Computed values

When Au incorporated on the Zn sublattice (AuZn) in chalcopyrite zinc silicon arsenide (sublattice concentration 1/16) is calculated with AM05 (remark: doubtful: it includes the strain energy of another functional's geometry), the substitution energy is 1.3 eV.
When a neutral Ge-site vacancy (VGe) (8-fold site) in Hf₅Ge₄ (P6₃/mcm, hexagonal) (36 atoms per supercell) is calculated with r²SCAN, the density of states within about 0.4 eV of the Fermi level is 0.444 states/eV per atom.
We ran HSE12s on As incorporated on the Ti sublattice (AsTi) in geikielite (magnesium titanate) (sublattice concentration 1/8) and found that its computed widest gap near the Fermi level is 3.306 eV, its computed gap between filled and empty levels is 1.350 eV, its net spin moment of the cell is 1 μB and its largest spin moment on one atom is 0.287 μB. As measured, undoped MgTiO3 (R-3) has a band gap of 3.7 eV (298 K).
We ran GGA-PBEsol on W₂Co₃Pt₄ (110) (C2/m, monoclinic) (film thickness 10.3 Å) and found that its density of states within about 0.2 eV of the Fermi level is 1.002 states/eV per atom, its spin polarisation near the Fermi level is -33.75 % and its largest spin moment on one atom is 1.432 μB.
When Cd₂Hg₂ZnS₅ (010) (Cm, monoclinic) (film thickness 6.1 Å) is calculated with HSE, the ionization energy is 6.3 eV.
We ran PBEsol+D3 on Cs₂GeBr₆ (110) (Fm3̄m, cubic) (film thickness 15.1 Å) and found that its computed smallest direct gap is 1.093 eV.
When Pd₂Au₂Ag₃ (110) (C2/m, monoclinic) (film thickness 7.3 Å) is calculated with HSE (remark: doubtful: it includes the strain energy of another functional's geometry), the surface energy is 1.2 J/m2.
When YAu₃ (001) (Pmmn, orthorhombic) (film thickness 5.1 Å) is calculated with GGA-PBEsol, the density of states within about 0.2 eV of the Fermi level is 0.374 states/eV per atom.
When CsCl-type CaCd is calculated with GGA-PBEsol, the density of states within about 0.4 eV of the Fermi level is 0.659 states/eV per atom.
When Mn incorporated on the Co sublattice (MnCo) in CoPd₅ (R32, rhombohedral) (sublattice concentration 1/4) is calculated with SevenNet-l3i5 (machine-learned potential), the substitution energy is -1.1 eV.
When Br incorporated on the Se sublattice (BrSe) in CdZn₇S₇Se (P3m1, trigonal) (sublattice concentration 1/4) is calculated with SOGGA (remark: doubtful: the moment doesn't fit the electron count, so bands are partly filled on this k-mesh), the net spin moment of the cell is 0.557 μB and the largest spin moment on one atom is 0.044 μB.
When a free-standing 2D crystal of Li₂TeI₆ is calculated with HISS, the electron affinity is 4.1 eV.
We ran GGA-PBEsol on Ta₃WMo₈ (001) (Immm, orthorhombic) (film thickness 9.5 Å) and found that its surface energy is 3.8 J/m2.
We ran N12 on a neutral Zn-site vacancy (VZn) (12-fold site) in LaPt₄Zn₆ (P6̄m2, hexagonal) (33 atoms per supercell) and found that its density of states within about 0.4 eV of the Fermi level is 0.378 states/eV per atom.
When neutral H at an interstitial site (Hᵢ) in LiCaUF₈ (I4̄, tetragonal) (33 atoms per supercell) is calculated with BEEF-vdW, the net spin moment of the cell is 4.003 μB and the largest spin moment on one atom is 1.430 μB.
We ran GGA-PBEsol on Cr₂In₄SeS₇ (Cm, monoclinic) and found that its volume is 22 Å³/atom.
When BaZn₂Al₄Ga (Immm, orthorhombic) is calculated with PET-MAD-S 1.6 (machine-learned potential), the volume is 20 Å³/atom.
We ran GGA-PBEsol on Ge incorporated on the Fe sublattice (GeFe) in perovskite strontium ferrate(IV) (12.5% Ge substitution) and found that its density of states within about 0.4 eV of the Fermi level is 0.257 states/eV per atom, its spin polarisation near the Fermi level is -34.90 %, its net spin moment of the cell is 24.14 μB and its largest spin moment on one atom is 2.746 μB.
When Au₅Ag₂In₃ (001) (C2/c, monoclinic) (film thickness 5.2 Å) is calculated with r2SCAN+SOC (remark: doubtful), the density of states within about 0.2 eV of the Fermi level is 0.312 states/eV per atom.
We ran r²SCAN on a neutral As-site vacancy (VAs) in CsH₆AsC₂Se₂ (C2/c, monoclinic) (48 atoms per supercell) and found that its net spin moment of the cell is 1 μB and its largest spin moment on one atom is 0.201 μB.
When Br incorporated on the Te sublattice (BrTe) (site 1 of 2) in La₈PtAs₃Te₄ (R3̄m, rhombohedral) (sublattice concentration 1/8) is calculated with GGA-PBEsol, the substitution energy is 0.0 eV.
When vanadium incorporated on the Ti sublattice in corundum-type titanium(III) oxide (sublattice concentration 1/16) is calculated with r²SCAN, the substitution energy is 1.0 eV.
When CaV2O5 (Pmmn) is calculated with AK13 (remark: not the ground state), the largest spin moment on one atom is 1.079 μB.
We ran r2SCAN+D3(BJ)-ATM on Pd substituting for Sn in Cu2ZnSnSe4 (I-42m) (1 in 4) (remark: doubtful: it includes the strain energy of another functional's geometry) and found that its substitution energy is 1.4 eV.